* Cu diffusion along the Σ13 (510)[001] symmetric tilt grain boundary in fcc Al: RPBE (remark: the same calculation in r2SCAN missed its lab check) Q = E_f + Em along [001] (E_f = 0 if no defect must form) 0.37 eV